Co2 S2 Sc7 (Imm2, No. 44) by r2SCAN+rVV10 -> density of states within about 0.4 eV of the Fermi energy 0.725 states/eV per atom
Pt1 S6 Ta2 (C2/m, No. 12) by rVV10 -> density of states within about 0.4 eV of the Fermi energy 0.130 states/eV per atom
ordered Hf0.75Ti0.25Al2 (R3m, No. 160), Nb_Ti, sublattice concentration 1/4 by PBEsol -> density of states within about 0.4 eV of the Fermi energy 0.431 states/eV per atom
Sc4 Zn1 Zr1 (P4/mmm, No. 123) by r2SCAN -> density of states within about 0.4 eV of the Fermi energy 1.191 states/eV per atom
P1 Pt3 Sr1 (Pm, No. 6), V_P⁰, 30 atoms/cell by HSE06 -> density of states within about 0.4 eV of the Fermi energy 0.301 states/eV per atom
Al3 Au1 La3 (C2/m, No. 12), Au_Al⁰ (next to 2 Al), 42 atoms/cell by HSE06 -> density of states within about 0.4 eV of the Fermi energy 0.522 states/eV per atom
Si8 Ti3 V1 (C2, No. 5), Ga_Si (site 5 of 6), sublattice concentration 1/24 by r2SCAN+SOC -> density of states within about 0.4 eV of the Fermi energy 0.318 states/eV per atom
Mo2 Nb2 S3 Se5 (Cm, No. 8), P_Se (site 1 of 5), sublattice concentration 1/15 by r2SCAN+D3(BJ) -> density of states within about 0.4 eV of the Fermi energy 0.405 states/eV per atom
C2 Mo3 N3 Ta2 (P3m1, No. 156) by MS-B86bl (remark: doubtful) -> density of states within about 0.4 eV of the Fermi energy 0.235 states/eV per atom
La1 Sb1 Sn2 (P4/mmm, No. 123), Ge_Sb, sublattice concentration 1/8 by PBEsol -> density of states within about 0.4 eV of the Fermi energy 0.619 states/eV per atom
Y4RhAl (F-43m) by HSE06 -> density of states within about 0.4 eV of the Fermi energy 0.604 states/eV per atom
Ti4Pt3 (R-3), Mn substituting for Ti (site 2 of 3), 1 in 16 by r2SCAN (remark: doubtful: the cells may be in different spin or electronic states, so their differences needn't come from the stated change) -> density of states within about 0.4 eV of the Fermi energy 0.781 states/eV per atom